## defective anatase TiO2 (16 f.u. cell, 2 O → N, 1 O vacancy), lowest arrangement found, stress-free, space group Pm, the ideal anatase cell's axes a ≤ b, single domain at 0 K and fixed strain
r²SCAN+rVV10 with PBEsol's Born charges and ε∞ results
remark: this method missed its lab check
large-signal εr (E ∥ b, ±1 MV/cm): 50.2
change in b-axis polarization from 0 to 1 MV/cm, for the stiffer sign of the field: 4.35 μC/cm2
ESD at 1 MV/cm along b (stiffer bias polarity): 2.18 J/cm³
P(1 MV/cm) − P(0) along the softer sense of b: 4.37 μC/cm2
stored energy density U under an electric field of 1 MV/cm in the more polarizable sense along b: 2.18 J/cm³

## monoclinic HZO in Pc, hafnium vacancy (V_Hf), polar orthorhombic phase, Hf and Zr in alternate (001) planes, charge -3, spin 1/2, about C1 symmetry, nucleus: Zr with 7 O at 2.00 to 2.31 Å, 2.14 Å from the atom with the most spin
PBEsol on HSE06 geometries results
remark: this charge is never the stable one; the isotropic part is numerically unsure by about 3 MHz; the isotropic part lacks core polarization
⁹¹Zr Fermi contact term A_iso: 10.6 MHz

## hexagonal vanadium disilicide(10-10) slab in P6_222, outer planes as cut: Si/Si2/V/Si2 at depths of 0.0/0.6/1.3/1.9 Å
rev-vdW-DF2 results
remark: not checked against measurements
surface energy (at mid-range chemical potentials): 2.39 J m-2
surface energy (Si-poor limit): 2.56 J m-2
surface energy (Si-rich limit): 2.23 J m-2

## diamond cubic silicon in Fd-3m, magnesium in an interstitial position (Mg_i), q = +2, without phonon-carrier scattering
HSE06 (partly with r²SCAN force constants) + T-matrix and Boltzmann transport results
remark: the same calculation in r2SCAN missed its lab check on dopants that give free carriers
defect density threshold for 10% suppression of κph at T = 300 K: 1.9e+19 per cm³
defect density threshold for 50% suppression of κph at T = 300 K: 3.6e+20 per cm³

## (CH3)2NNH2(ads) → CH3N(CH2)NH2(ads) + H(ads) on the Mo(110) surface
optB88-vdW//rev-vdW-DF2 results
remark: not checked against measurements
ΔE_rxn (species adsorbed separately): -0.68 eV

## gas-phase reaction BiH2(nPr) → BiH + C3H8
transition-state theory on PBE0-D3(BJ) results
remark: not checked against measurements; the products need a change of spin
log10 of the high-pressure-limit unimolecular rate constant k∞ in s⁻¹ at 200 °C: -2.4
log10 of the high-pressure-limit unimolecular rate constant k∞ in s⁻¹ at 300 °C: 0.4
log10 of the high-pressure-limit unimolecular rate constant k∞ in s⁻¹ at 400 °C: 2.4

## low quartz (silica), silicon self-interstitial (Si_i), charge +4, atom: Si with 4 O at 1.56 to 1.75 Å and 1 Si at 2.62 Å, part of the defect
r²SCAN ΔSCF results
remark: such values missed their lab check; the frozen core may make Si's shifts 10 to 20% too large
final-state contribution to the Si 2p core-level shift relative to the perfect crystal: -0.12 eV

## TiO2(110) (rutile, initially clean) + 2.6 HF(ads) per nm², A = 1.15 nm² per surface cell
r²SCAN+rVV10 results
remark: a rebuilt layer, which a real surface needn't reach; from a provisional projection; sensitive to the slab's thickness
baseline mean ICOHP per surviving Ti–O back bond, prior to modification, surface Ti that goes on to bond 1 added F: -4.24 eV
back-bond strength as mean ICOHP after modification, intact Ti–O bonds of surface Ti bonded to 1 added F: -4.12 eV

## gaseous IrMeCl, name: chloro(methyl)iridium
ωB97M-V//ωB97X-D3(BJ) results
remark: a ground state's spin is unsure
anion energy change on relaxation from the neutral geometry (with rearrangement): -0.63 eV

## amorphous In-Ga oxide (In:Ga = 1:5), O atom (bonded to 2 In and 2 Ga at 1.96 to 2.24 Å), defect-free, quenched sample 2
r²SCAN results
remark: such values missed their lab check; a learned potential made the glass
NQCC C_Q for ¹⁷O: -3.06 MHz
electric field gradient asymmetry parameter: 0.64

## AbA-BaB-AcA configuration of a MoS2-MoS2-WS2 heterostack (bottom → top), sites labeled bottom to top, uppercase for anions and lowercase for cations, strained to the same lattice parameter
rev-vdW-DF2 with spin-orbit coupling results
remark: not checked against measurements
zone-center VBM energy with the top-side vacuum level set to zero: -5.571 eV
projected weight of the highest-energy valence band state on layer 1 from the bottom: 11 %
projected weight of the highest-energy valence band state on layer 2 from the bottom: 50 %
projected weight of the highest-energy valence band state on layer 3 from the bottom: 39 %
CB edge position (0.53 of the way from the zone centre to K) vs. top vacuum level: -4.540 eV
layer 1 character of the conduction-band minimum (bottom layer = 1): 33 %

## gas-phase reaction Ta(tBu)F4 → TaF4 + tBu
a collision-limit estimate on ωB97M-V//PBE0-D3(BJ) results
remark: not checked against measurements
log10 of an upper bound on the high-pressure rate constant in s⁻¹ at 200 °C: -7.5
log10 of an upper bound on the high-pressure rate constant in s⁻¹ at 300 °C: -2.8
log10 of an upper bound on the high-pressure rate constant in s⁻¹ at 400 °C: 0.6

## zinc-blende Zn0.67Mg0.33O doped with 4.17% Na on the cation sublattice and compensated by 2.08% vacancies on the O sublattice, zero pressure, one Zn30Mg16Na2O47 SQS
LDA results
remark: not checked against measurements
energy above the wurtzite phase: 31.0 meV per formula unit

## reaction Ru(C6H6)(chd)* → Ru(chd)* + C6H6* on Ru(0001) precovered with 7.5 H per nm², 1.59 nm² cell, chd: 1,3-cyclohexadiene
rev-vdW-DF2 results
remark: this method missed its lab check on clean surfaces' barriers; the path may rise further; any barrier to entering the layer is left out; only an estimate, as no saddle converged
transition-state energy relative to the gas-phase reactant: -0.63 eV

## Al8Mo3 in C2/m, interstitial Al, in an open site, not as a dumbbell, lowest such form found, cell with β = 101°
r²SCAN + dilute-defect thermodynamics results
remark: not checked against measurements; uses lower magnetic states in which it wasn't relaxed
E_f^eff (300 °C, stoichiometric): 4.07 eV
Arrhenius formation energy at 300 °C in Al-rich material (0.2 at.% excess Al): 3.49 eV
Arrhenius formation energy at 300 °C in Mo-rich material (0.2 at.% excess Mo): 4.58 eV

## zinc-blende gallium arsenide, silicon at the arsenic position (Si_As), q = -1, n_def = 1 × 10²⁰ cm⁻³, no scattering by free carriers
HSE06 (partly with r²SCAN force constants) + T-matrix and Boltzmann transport results
remark: the same calculation in r2SCAN missed its lab check on dopants that give free carriers
average inverse relaxation time for phonon-defect scattering at 0.5 THz (mass term only): 0.0046 ns⁻¹
average inverse relaxation time for phonon-defect scattering at 1 THz (mass term only): 0.079 ns⁻¹
average inverse relaxation time for phonon-defect scattering at 1.5 THz (mass term only): 0.47 ns⁻¹
average inverse relaxation time for phonon-defect scattering at 2 THz (mass term only): 2.6 ns⁻¹
average inverse relaxation time for phonon-defect scattering at 3 THz (mass term only): 12 ns⁻¹
average inverse relaxation time for phonon-defect scattering at 4 THz (mass term only): 3.8 ns⁻¹